Calculated properties

r2SCAN+SOC gives the (110) surface of Ti5Rh4Pt (P4/mmm) (6.1 Å film) a density of states within about 0.2 eV of the Fermi energy of 0.872 states/eV per atom. LDA gives the (001) surface plane of LaFeAl$_4$ intermetallic (Pmma, No. 51) (20.7 Å slab) a density of states within about 0.2 eV of the Fermi energy of 0.665 states/eV per atom. HSE12s gives the (110) surface plane of ZrRuNiIn intermetallic (F-43m, No. 216) (9.0 Å slab) a density of states within about 0.2 eV of the Fermi energy of 0.428 states/eV per atom. PBEsol predicts that the (100) surface plane of RhNi$_3$ intermetallic (I4/mmm, No. 139) (3.5 Å slab) has a density of states within about 0.2 eV of the Fermi energy of 1.720 states/eV per atom, a spin polarisation near the Fermi level of -60.71 % and a largest atomic spin magnetic moment of 0.887 μ_B. PBEsol gives the (100) HfZrAs$_2$S$_2$ surface (Imm2, No. 44) (7.1 Å slab) a density of states within about 0.2 eV of the Fermi energy of 0.240 states/eV per atom. HSE06 gives the (001) surface of BaCaSb (P4/nmm) (17.6 Å film) a density of states within about 0.2 eV of the Fermi energy of 1.504 states/eV per atom. r²SCAN predicts that a (10-10)-oriented film of nickel monogermanide (NiGe) (roughly 10 angstroms thick) has a density of states within about 0.2 eV of the Fermi energy of 0.612 states/eV per atom. r²SCAN gives the (001) surface plane of rhodium zinc boride (Rh$_6$Zn$_5$B) (Immm, No. 71) (18.4 Å slab) a density of states within about 0.2 eV of the Fermi energy of 0.529 states/eV per atom. rev-vdW-DF2 gives the (100) surface plane of ScHfSn intermetallic (P4/nmm, No. 129) (12.5 Å slab) a density of states within about 0.2 eV of the Fermi energy of 0.990 states/eV per atom. LDA predicts that the (001) surface plane of magnesium titanium oxide (MgTi$_4$O$_8$) (F-43m, No. 216) (4.2 Å slab) has a density of states within about 0.2 eV of the Fermi energy of 0.465 states/eV per atom. PBEsol gives a (001)-oriented film of PdNi intermetallic (≈9-Å-thick layer, film plane {311} in the underlying cubic frame, outermost Pd exchanged for Cu) a density of states within about 0.2 eV of the Fermi energy of 1.471 states/eV per atom, a spin polarisation near the Fermi level of -73.97 % and a largest atomic spin magnetic moment of 0.617 μ_B. r²SCAN gives the (100) surface plane of W$_3$Mo intermetallic (I4/mmm, No. 139) (11.1 Å slab) a density of states within about 0.2 eV of the Fermi energy of 0.666 states/eV per atom. PBEsol gives the (010) surface of Fe5Ir (Cmmm) (8.6 Å film) a density of states within about 0.2 eV of the Fermi energy of 1.399 states/eV per atom and a largest atomic spin magnetic moment of 2.955 μ_B. r2SCAN+D3(BJ) predicts that a two-dimensional crystal of TiSnSe$_2$Te$_2$ (P2/m, No. 10) (1 layer thick) (remark: doubtful: the k-mesh, or the interpolation on it, may be too coarse) has a density of states within about 0.2 eV of the Fermi energy of 0.253 states/eV per atom. PBEsol gives the (110) surface plane of Sc$_3$ZnAl$_2$ intermetallic (P4/mmm, No. 123) (9.3 Å slab) a density of states within about 0.2 eV of the Fermi energy of 0.711 states/eV per atom. PBEsol predicts that titanium tantalum niobium carbide (TiTa$_2$NbC$_4$) (P4/mmm, No. 123) (remark: doubtful) has a density of states within about 0.2 eV of the Fermi energy of 0.338 states/eV per atom.